DFT results

CdI<sub>2</sub> (cadmium diiodide) (Pnma)
functional: r²SCAN+rVV10
elastic shear modulus: 9.5 GPa
Young's modulus E: 25 GPa
experimental value: CdI2 (CdI2 type, P-3m1): shear modulus 8.51 GPa (298 K, Hill average from single-crystal constants, Brillouin scattering)

CRh<sub>6</sub>Sc<sub>2</sub> (Fm-3m)
functional: r2SCAN meta-GGA
D<sub>calc</sub>: 9.56 g/cm^3
formation energy ΔE<sub>cp</sub> relative to the most competing phases: -101 meV per atom
cohesive energy: 6.06 eV atom⁻¹
electronic DOS g(E<sub>F</sub>): 0.56 per eV per atom

Se (elemental selenium) (P-3m1)
functional: r²SCAN+D4
D<sub>calc</sub>: 5.44 g/cm^3
experimental value: Se (phase not stated): density 4.81 g/cm³ (printed as specific gravity)

elpasolite cesium lithium lanthanum chloride (Fm-3m)
functional: an optimally tuned hybrid (PBE-based, with a spin-orbit correction)
min. direct gap minus E<sub>g</sub> (optimally tuned hybrid DFT): 0.00 eV

Nb<sub>5</sub>S<sub>2</sub>Se<sub>2</sub> (C2/m)
functional: r²SCAN, from the Fermi surface
mean plasma energy ħω_p: 3.16 eV

As<sub>2</sub>Cs<sub>2</sub>Pd (Cmcm)
functional: r²SCAN+rVV10
heat of formation: -0.66 eV atom⁻¹

BBe<sub>2</sub>Co<sub>2</sub>Ni (Cmcm), element: Ni
functional: r²SCAN, harmonic
single-axis r.m.s. atomic displacement √⟨u²⟩ of Ni at T = 298 K (r2SCAN meta-GGA): 0.055 Å

Cs<sub>2</sub>SO<sub>4</sub> (caesium sulphate) (P-3m1)
functional: r2SCAN meta-GGA
D<sub>calc</sub>: 4.08 g/cm^3
formation energy ΔE<sub>cp</sub> relative to the most competing phases: 32 meV per atom
cohesive energy: 4.25 eV atom⁻¹
experimental value: Cs2SO4 (orthorhombic, Pnma): density 4.243 g/cm³

AlNaO<sub>7</sub>V<sub>2</sub> (P2<sub>1</sub>/c)
functional: r2SCAN meta-GGA
D<sub>calc</sub>: 2.92 g/cm^3
formation energy ΔE<sub>cp</sub> relative to the most competing phases: 44 meV per atom
cohesive energy: 5.73 eV atom⁻¹

Cs3AlF6 (Fm-3m)
functional: HSE06 hybrid DFT
net magnetization: 0.00 Bohr magnetons per atom

CI<sub>2</sub>Lu<sub>2</sub> (R-3m)
functional: HSE06 hybrid DFT
calculated band gap: 1.10 eV

HfSeTe<sub>2</sub> (P2<sub>1</sub>/m)
functional: r²SCAN+rVV10, for the best-conducting or the mean polarisation
energy of the lowest-lying plasmon mode for the most conducting or the mean polarization: 18.37 eV

HSiSr (Cmcm)
functional: r²SCAN+rVV10
atomic volume: 19.7 A^3/atom

MgZrN2 (R-3m)
functional: GGA-PBEsol
calculated band gap: 1.01 eV

Ag<sub>2</sub>CaSi<sub>2</sub> (I4/mmm)
functional: r2SCAN meta-GGA
smallest principal value of the plasma frequency tensor: 5.18 eV
max. eigenvalue of the ω<sub>p</sub> tensor: 6.28 eV
rms Fermi velocity: 9.36 10⁵ m/s
ρ<sub>0λ</sub>: 15.0 10⁻¹⁶ Ω m²
ρ × λ (best axis): 11.8 10⁻¹⁶ Ω m²
(ρλ)_max (worst axis): 17.3 10⁻¹⁶ Ω m²

Br<sub>8</sub>Mn<sub>3</sub> (C2/m)
functional: r²SCAN+rVV10
remark: the magnetic order is undecided
net magnetization: 0.30 Bohr magnetons per atom